compound & system & method & remark & result \\
\hline
low-density a-InGaZnO$_4$ (ρ = 5.53 g/cm³) & O atom (bonded to 1 In and 2 Ga; 3.84 Å from the defect) at interstitial H (charge +1; as a hydroxyl; nearest metals Zn at 2.5 Å, Ga at 2.7 Å, In at 2.8 Å, Zn at 2.9 Å and Zn at 3.0 Å) & LAK on r²SCAN geometries & such values missed their lab check; a learned potential made the glass & quadrupole coupling C_Q of ¹⁷O 5.01 MHz \\
HF-induced splitting of InCl$_2$(H$_2$O)-NH$_2$ (InN model cluster) at its In–N bond under aqueous conditions & explicit solvation by 3 further H2O, 1 mol dm⁻³ etchant, mechanism in which the metal first coordinates the new ligand & ωB97M-V/SMD//B3LYP-D4 & this method missed its lab check; includes the metal's uptake of water; the metal may hold too few waters & electronic energy of the reactant complex relative to the separated reactants -104.1 kJ/mol; electronic energy of the first transition state relative to the separated reactants (In-F forms) -68.3 kJ/mol; electronic energy of the intermediate relative to the separated reactants (with the bond whole and a new group other than water on the metal) -110.5 kJ/mol; electronic energy of the second transition state relative to the separated reactants (In-N breaks) -47.0 kJ/mol; electronic energy of the product complex relative to the separated reactants -79.2 kJ/mol \\